DFT results

SnC, ultrathin sheet
functional: SCAN
CBM depth below vacuum: 3.46 eV

CoNiGeSi (space group P21)
functional: PET-OMat-S (machine-learned potential)
remark: without LO-TO splitting
highest phonon wavenumber at q = 0 (without LO–TO splitting): 386 cm^-1

YScN2 (space group P4/mmm), (110) surface, 4.7 Å film
functional: HSE06
calculated band gap: 1.47 eV

Hg3BiSbS2Cl8 (space group No. 8)
functional: r²SCAN+D3(BJ)
volume: 26.6 Å³ per atom

(010)-oriented In3AlGaN2Sb3 surface (space group No. 8), 6.0 Å film
functional: PBE
ionisation energy: 4.60 eV

(11-20)-oriented CdHgSeTe surface (space group No. 156), 9.1 Å film
functional: PBE
specific surface energy: 0.12 J/m^2

(11-20)-oriented GaVC2 surface (space group No. 160), 6.5 Å film
functional: MACE-MPA-0 (machine-learned potential)
specific surface energy: 1.65 J/m^2

ScAlCTe (space group No. 160)
functional: PBEsol
lattice constant a: 3.795 Å
lattice parameter c: 20.49 Å